DFT results

compound, method, remark, energy of reaction with all species adsorbed separately [eV]
dissociation of adsorbed CH3C(CH2)(CH3)N into adsorbed CH3C(CH3)N and CH2 on the Al-terminated Al3Ta(110) surface, optB88-vdW//rev-vdW-DF2, not checked against measurements, 0.07